When AlMg₅Pd₆ (space group Immm) is calculated with r²SCAN, the Pd 4d partial density of states at the Fermi level per eV per Pd atom is 0.23 and the Al 3p partial density of states at the Fermi level per eV per Al atom is 0.66.
We ran r²SCAN on Au₃Mg₄Rh (space group P4/mmm) and found that its density of states at the Fermi level is 0.28 per eV per atom.
When C18H10FeN6Ni (space group Pnnm) is calculated with r2SCAN+rVV10, the elastic constant C11 is 55.1 GPa, the elastic constant C12 is 3.4 GPa, the elastic constant C13 is 48.5 GPa, the elastic constant C22 is 38.8 GPa, the elastic constant C23 is -0.3 GPa and the elastic constant C33 is 74.1 GPa.
When SmTbY2N4 (space group P2/m) is calculated with r²SCAN, the b-axis electron effective mass is 0.19 mₑ, the conduction-band effective mass along the [101̄] axis is 0.19 mₑ and the conduction-band effective mass along the [101] axis is 0.20 mₑ.
When NaPu2F6 (space group I4/mmm) is calculated with r²SCAN, the E_form is -3.74 eV per atom.
When La₃P₂Pt₄ (space group C2/m) is calculated with r²SCAN (remark: metallic, and in good metals electrons carry most of the heat), the B/G is 3.02, the longitudinal acoustic velocity is 4.05 km/s, the transverse wave speed c_T is 1.94 km/s, the average speed of sound is 2.18 km/s, the T_D is 233 K and the minimum lattice thermal conductivity κ_min is 0.57 W/m·K.
We ran r2SCAN + SOC on AcF₈LaLi₂ (space group I4̄) and found that its spin-orbit-induced spin splitting in the valence band is 73 meV and its conduction-band spin splitting Δ_c is 21 meV.
When B₄BiGa₃O₁₂ (space group R32) is calculated with r²SCAN, the average electron effective mass is 1.20 mₑ.
When Ba₈IrPt₃ (space group R3̄m) is calculated with r2SCAN+rVV10, the real part of the relative permittivity at 633 nm is 2.0 and the imaginary part of the dielectric constant at a wavelength of 633 nm is 6.7.
When Cs₂MnSe₄Ti (space group Fddd) is calculated with r2SCAN+rVV10, the mean Bader basin volume V_Bader of Cs is 40.0 Å³, the mean Bader basin volume V_Bader of Mn is 14.7 Å³, the mean Bader basin volume V_Bader of Ti is 10.9 Å³ and the mean Bader basin volume V_Bader of Se is 41.3 Å³.
When Ca₂LaNSb (space group P4/mmm) is calculated with r²SCAN, the E_form is -1.24 eV per atom.
When MgSn(AsO4)2 (space group C2/m) is calculated with r²SCAN, the calculated smallest direct gap is 2.55 eV and the bandgap calculated with spin–orbit coupling (SOC) is 2.55 eV.